Crystal & Space group & Case & experiment & Method & Remark & Result \\
\hline
MgZn$_3$Se$_2$Te$_2$ & Amm2, orthorhombic & - & - & vdW-DF3-opt1 & - & hole effective mass (harmonic mean over directions) 0.226 m0 \\
Sc$_3$CuIn$_2$Al$_3$ & P$\bar{6}$2m, hexagonal & - & - & GGA-PBEsol & - & formation energy per atom -0.44 eV atom⁻¹ \\
LaAgCdSb$_2$ & P3m1, trigonal & +1.5% shear strain between [11-20] and [1-100] & - & GGA-PBEsol & without LO-TO splitting & ω$_{max}$(Γ) 149 cm-1 \\
Ca$_3$N$_2$ & P$\bar{3}$m1, trigonal & -1.2% biaxial strain in the (10-10) plane & - & r2SCAN+D3(BJ)-ATM & - & cell volume per atom 16.7 Å³ per atom \\
CaIrO3-type MgGeO$_3$ & - & - & MgGeO3 (ilmenite, R-3): density 4.97 g/cm³ & r²SCAN & - & a-axis lattice constant 2.809 Å; b-axis length 9.342 Å; cell parameter along the c axis 6.931 Å; calculated density 5.292 g cm⁻³; ⟨d$_{NN}$⟩ 1.929 Å; shortest Ge–X distance (X in the first shell) 1.899 Å \\
Zn2ScGa3O8 & R-3m & - & - & SevenNet-0 (machine-learned potential) & - & B$_0$ 156 GPa \\
Mo$_2$RhS$_2$Se$_4$ & P3m1, trigonal & - & - & rVV10 & - & formation energy per atom -0.43 eV atom⁻¹ \\
Sr2IrGe & R3m & - & - & SevenNet-0 (machine-learned potential) & - & wavenumber of the lowest-lying optical phonon at the Brillouin zone centre (negative if imaginary) 52.53 cm-1 \\